First-principles data

At the PBE+D3(BJ) level, InTe (P-6m2) (-0.75% biaxial strain in the (0001) plane) shows a strain normal to the (0001) plane of 0.568 %.
According to GFN1-xTB (tight binding), a sheet of NbS6W2 (+1.2% uniaxial strain along a shortest lattice vector) has a density of states within about 0.2 eV of the Fermi level of 0.616 states/eV per atom, an energy relative to the unstrained cell of 1.015 meV/atom and a uniaxial stress, positive in tension of 1.007 N/m.